First-principles data

r²SCAN predicts that In2RhS4 [Imma] has an average net Bader charge per In atom of 1.28 e, an average net Bader charge per Rh atom of 0.58 e and an average net Bader charge per S atom of -0.78 e. r²SCAN predicts that HfNiPdZn [I-4m2] has a formation enthalpy of -0.52 eV atom⁻¹.